Computed values

* oxidative addition IrCl(CO)₃(g) + SiH₂Cl₂(g) → IrH(SiHCl₂)Cl(CO)₃(g): CCSD(T)//ωB97X-D3(BJ) (remark: the same calculation in ωB97M-V missed its lab check on transition metals' reaction enthalpies) heat of reaction ΔH at 298 K -72.8 kJ/mol
* bare (111)-oriented Cu, gain peak (mostly the C-H stretch of CH3 bonded to N) in the infrared difference spectrum (after less before, reacting groups only, field normal to the surface, 20 cm-1 line width) of the step SiMe3(NMe2) → SiMe3* + NMe2*, cell area 0.9 nm²: r2SCAN+rVV10 (remark: such values missed their lab check in r2SCAN+rVV10; the product may have lower forms) harmonic wavenumber 2975 1/cm
* SiCl₄ on Si-terminated CoSi₂(111) with 0.7 iPr-DAD nm⁻² preadsorbed, 1.49 nm² cell, iPr-dad: 1,4-diisopropyl-1,4-diazabutadiene: rev-vdW-DF2 Cl-Si bond length of the adsorbed species 2.04 Å
* ScAl7N8 (Cm), Ir on Al's site, an ordered alloy, on the 2a site with 4 N neighbours at a mean 1.91 Å: r2SCAN with HSE06 band edges (remark: spin-orbit coupling matters here, and is left out; less sure for a partly filled d or f shell; a charge may not be stable; an unsure finite-size correction; the host's gap may be too narrow) (4-/3-) thermodynamic transition level above the valence band edge 5.22 eV, (4-/3-) thermodynamic transition level below the conduction band edge 0.13 eV
* GaAlAs₂ (P-4m2) containing 1.4×10²¹ Si atoms/cm³ in place of 6.25% of the As atoms, atomically ordered alloy, neutral dopants on a regular lattice, r2SCAN cell of the dopant-free crystal, SOC off: TASK on r2SCAN geometries (remark: not checked against measurements) energy separation of the Γ valley from the lowest conduction band minimum in the undoped crystal 0.159 eV, dopant-induced change in the offset of the zone-center conduction valley from the band edge 0.018 eV, energy of the conduction-band valley on the Γ→M line at 0.94 of its length relative to the CB minimum, undoped host 0.352 eV, change on doping in the energy of the conduction valley at 0.94 of the way from Γ to M relative to the band edge -0.063 eV
* Si-terminated CoSi₂(111)/N-terminated TaN(0001) (WC type) coincidence interface with Ru on the Co site, solute coverage 1 atom per 0.86 nm², 7:12 coincidence cell, 10.9° rotation, TaN strained -2.2% and -2.2%: r2SCAN (remark: not checked against measurements; an idealized interface, with no sites tried inside the TaN; a lower structure may exist; the clean interface may be only metastable; the conductor would break within itself first; the fracture surfaces are metastable) E_seg^FS, substitutional solute from bulk CoSi₂ to the CoSi₂ fracture surface (negative = bound) -0.54 eV
* the gas-phase ion-pair formation e⁻ + SbMe2(tBu) → SbMe2⁻ + tBu⁺ + e⁻: PBE0-D3(BJ)//ωB97X-D3(BJ) (remark: not checked against measurements) 0 K thermochemical threshold energy 8.00 eV
* Si(100)-(2×1), with one Cl on each dimer atom, etch step F(g) → F (on the site's own Si), with the surface's Si-Si (the named bond) parted (the first reaction of F• near the Si-Si back bond of (*Si)2SiCl2; once the site has reacted with 1 Cl2), 1.18 nm² cell: r2SCAN+rVV10 (remark: includes the strain of a crowded layer; its electronic state is in doubt) ZPE(product) − ZPE(separated reactants) 0.07 eV
* amorphous In-Ga-Zn-O (In:Ga:Zn = 1:4:1), O atom (bonded to 2 Ga and 1 Zn; 3.11 Å from the defect) at interstitial H (charge -1; as a hydroxyl; nearest metals Ga at 2.4 Å, Ga at 2.7 Å, In at 2.8 Å, In at 3.0 Å and Ga at 3.1 Å): HSE06 on r2SCAN geometries (remark: such values missed their lab check; a learned potential made the glass; metals trap two of the electrons, and in HSE06 such forms are almost never as stable as charge +1) ¹⁷O quadrupolar coupling constant C_Q 5.03 MHz
* COOH(ads) → CO₂(ads) + H(ads) on Al-terminated D023-ZrAl₃(110): harmonic transition-state theory on rev-vdW-DF2 (remark: this method missed its lab check on barriers) decadic logarithm of the forward rate coefficient in s⁻¹ at 200 °C 1.9, decadic logarithm of the forward rate coefficient in s⁻¹ at 300 °C 3.8, decadic logarithm of the forward rate coefficient in s⁻¹ at 400 °C 5.2, 300 °C reverse rate constant per site at unit coverages, log10(k/s⁻¹) 1.6
* Pd(111) (clean surface), ordered monolayer of the phosphonic acid C10H6F17O3P (R-PO(OH)2 → RPO3H* + ½ H2, R = 1H,1H,2H,2H-perfluorodecyl), 3.81 molecules/nm², 1 per cell: rev-vdW-DF2 (remark: this kind of calculation missed its lab check; r2SCAN+rVV10's magnetism here may be an artefact; such tilts were far too large) tilt angle of the tails relative to the surface normal 29 °
* wurtzite AlN with Hf on 6.25% of the cation sites and compensating vacancies on 2.08% of the cation sites, (0001) film at +3% biaxial strain, one quasi-random Al44Hf3N48 cell, uniform polarization reversal through the layered hexagonal structure: LDA (remark: not checked against measurements) ΔE_sw (switching barrier) 132.4 meV per formula unit, ΔE(reversed − initial), same dopant site occupancy 1.2 meV per formula unit, P_s = ΔP/2 along the c axis 112.4 μC/cm²
* gas-phase reaction Ir(iPr-amd)3 + H2O → Ir(OH)(iPr-amd)2 + HiPr-amd, iPr-amd: N,N'-diisopropylacetamidinato: transition-state theory on ωB97M-V//PBE0-D3(BJ) (remark: not checked against measurements; the saddle lies below the separated products; the barrier from the reactants' complex may be much higher) lg(k′/s⁻¹) at 200 °C and 100 Pa coreactant partial pressure, pseudo-first-order -6.8, lg(k′/s⁻¹) at 300 °C and 100 Pa coreactant partial pressure, pseudo-first-order -5.1, lg(k′/s⁻¹) at 400 °C and 100 Pa coreactant partial pressure, pseudo-first-order -3.9
* antipolar orthorhombic (Pbca) Hf₀.₅Zr₀.₅O₂ doped with 6.25 cat.% Er, charge-compensated by oxygen vacancies on 1.56% of the O sites, in-plane cell vectors of the polar phase's (111) plane scaled by +2% biaxial strain, own orientation of lowest energy, one special quasi-random Hf₁₅Zr₁₅Er₂O₆₃ cell: PBEsol (remark: not checked against measurements) film energy relative to the polar orthorhombic phase (Pca2_1) film -6.9 meV per formula unit
* gas-phase dissociation Mn(OH)(Me-amd) → Mn(OH) + Me-amd, Me-amd: N,N'-dimethylacetamidinato: PBE0-D3(BJ)//ωB97X-D3(BJ) (remark: not checked against measurements) BDE at 0 K 3.70 eV
* AlN (P63mc), interstitial Li at the threading edge (a-type) dislocation, Burgers vector 1/3⟨11-20⟩, line along [0001], glide plane (1-100), core structure: 4 ring, one defect per 10.0 Å of line: HSE06 on r2SCAN geometries (remark: not checked against measurements) most stable charge state at the dislocation core with the Fermi level at mid-gap 1 e, most stable charge state in the bulk with the Fermi level at mid-gap 1 e, (+1/0) transition level above the bulk valence band maximum for the defect at the dislocation core 2.84 eV, (0/-1) transition level above the bulk valence band maximum for the defect at the dislocation core 3.48 eV
* short-circuit capacitor model of (001) ZrO₂ in the monoclinic P21/c structure, contacted on both sides by TiN(111) with N termination, 8 cation planes thick, clamped to the polar phase's lattice, twofold axis a along the polar phase's long axis, rock-salt TiN strained to fit the film, abrupt single-domain model, at the narrower of its two interfaces: r2SCAN+rVV10 (remark: not checked against measurements; the film didn't stay uniform, so its phase and any polarization are only the starting ones; an electrode reconstructed; the film reconstructed here) areal density of contacts between oxygen in the film and titanium in the electrode 8.8 per nm², closest O(film)···Ti(electrode) contact 1.93 Å, average O(film)–Ti(electrode) contact distance 2.05 Å, areal density of contacts between zirconium in the film and nitrogen in the electrode 7.5 per nm², closest Zr(film)···N(electrode) contact 2.10 Å, average Zr(film)–N(electrode) contact distance 2.41 Å
* HfZrO4 (Pc), Si on Hf's site next to a vacancy of O, polar orthorhombic phase, Hf and Zr in alternate (001) planes, charge +1, spin 1/2, on the O site with 2 Hf and 2 Zr at a mean 2.19 Å, about C1 symmetry, nucleus: Si with 5 O at 1.72 to 1.87 Å, part of the defect, 3.79 Å from the atom with the most spin: HSE06 (remark: this charge is never the stable one) spin density integrated over the atom's Voronoi cell 0.001 electrons, s-projected spin magnetization within the atom's PAW sphere 0.001 electrons
* S-substituted anatase TiO₂(001) (5.5 O per nm² replaced by S, starting from the bare surface), 1.28 nm² surface cell: r2SCAN+rVV10 (remark: the starting surface has a lower form) initial mean Bader charge of surface Ti later bonded to 2 added S 2.29 e, mean Bader charge of surface Ti bonded to 2 added S, after modification 2.09 e, average backbond length to O before the modification for surface Ti bound to 2 of the added S (intact backbonds only) 1.932 Å, mean Ti–O back-bond length after modification, intact back bonds of surface Ti bonded to 2 added S 1.947 Å
* solid Cr(C2HF2N)(CO)5 (C2HF2N has SMILES [C-]#[N+]C(F)F), P-1 molecular crystal with 2 formula units in the primitive unit cell: rev-vdW-DF2 (remark: this method missed its lab check on differences between like compounds; melting and decomposition are ignored; this method overstates metal-organics' vapor pressures, on average over tenfold; a very soft mode may overstate the entropy and pressure; this functional's sublimation energies depend on the pseudopotentials) log10 VP (Pa, -75 °C) -2.8, log10 VP (Pa, -25 °C) 1.6, log10 VP (Pa, 25 °C) 4.6, sublimation temperature at 1 Torr vapor pressure 255 K
* hexagonal La₂O₃ (P-3m1, no. 164), Sn substitutional on La, μ_tot(q = 0) = 1 μB, μ_tot(q = -1) = 0 μB: HISS (remark: one charge is never the lowest (negative U); such values missed their lab check) reorganization energy in charge state 0, from the optimized geometry of charge state -1 1.40 eV, electron–phonon coupling strength (Huang–Rhys factor) in charge state 0, from the geometry of charge state -1 35, effective phonon energy ħΩ in charge state 0, along the 0/-1 configuration coordinate 36 meV, reorganization energy in charge state -1, from the optimized geometry of charge state 0 1.40 eV, electron–phonon coupling strength (Huang–Rhys factor) in charge state -1, from the geometry of charge state 0 40, effective phonon energy ħΩ in charge state -1, along the 0/-1 configuration coordinate 31 meV
* Sn diffusion along the (10-12)[1-210] symmetric tilt grain boundary in hcp Ru: PBEsol (remark: the same calculation in r2SCAN missed its lab check) ΔE_seg (reference: most stable solute site in bulk Ru, negative = segregation favored) -0.55 eV
* a-GaZnO (Ga:Zn = 2:1), Ga atom (bonded to 4 O; 2.97 Å from the defect) at an O vacancy holding one H (charge +1; as H on metal; the missing O was bonded to 2 Ga and 1 Zn; nearest metals Ga at 1.7 Å, Zn at 1.8 Å, Ga at 3.0 Å, Zn at 3.3 Å and Ga at 3.5 Å): r2SCAN (remark: not checked against measurements; a learned potential made the glass; without the cell's charged background, about 0.2 eV higher per unit of positive charge; with the core hole its sign may differ) initial-state chemical shift of the Ga 1s binding energy from its mean in the defect-free film 0.07 eV, Ga 1s BE shift (initial state only, same atom, defective minus pristine) 0.21 eV
* Nb₂O₅ in the amorphous state, one H2O molecule, at one cell's bottleneck, in a ring of 8 Nb and 8 O atoms, centred 2.13 Å from the nearest atom of the undisturbed glass, closest contact H to O 1.68 Å, at the transition state: r2SCAN+rVV10 (remark: a learned potential made the glass; for the intact gas, which may also react with the glass; the energy may include a settling of the glass; a lower path may be missing) guest harm. vib. freq. (highest, glass fixed) 3710 1/cm, 2nd highest harmonic normal-mode frequency of the gas species with the glass network fixed 3460 1/cm, 3rd highest harmonic frequency of the guest (host atoms fixed) 1620 1/cm, 4th highest harmonic frequency of the guest (host atoms fixed) 650 1/cm, 5th highest harmonic frequency of the guest (host atoms fixed) 540 1/cm, 6th highest harmonic frequency of the guest (host atoms fixed) 420 1/cm